Within ωB97X-D3(BJ), the transition state of the gas-phase oxidative addition Ir(EtCp)(CO) + CH3OH → IrH(CH3O)(EtCp)(CO) (singlet path) is found to have an interatomic distance R(O-H) of the cleaving bond of 1.30 Å, a Mayer bond order of the breaking O–H bond of 0.38, a length of the developing iridium–oxygen bond of 2.12 Å, a MBO of the forming Ir–O bond of 0.41, a length of the developing iridium–hydrogen bond of 1.67 Å and a MBO of the forming Ir–H bond of 0.57.
Within ωB97X-D3(BJ), the gas-phase oxidative addition of CH<sub>3</sub>OH to Rh(CH<sub>2</sub>CHCH<sub>2</sub>)(CO)<sub>2</sub> to form RhH(CH<sub>2</sub>CHCH<sub>2</sub>)(CH<sub>3</sub>O)(CO)<sub>2</sub> (remark: the path may end in a higher isomer of the product) is found to have an O···H separation in the product after cleavage of this bond of 3.66 Å, an O–H Mayer bond order in the product (broken bond) of 0.06, a length of the new rhodium–oxygen bond in the reaction product of 2.09 Å, a BO_Mayer(Rh–O) of the new bond in the product of 0.66, a length of the new rhodium–hydrogen bond in the reaction product of 1.57 Å and a BO_Mayer(Rh–H) of the new bond in the product of 0.82.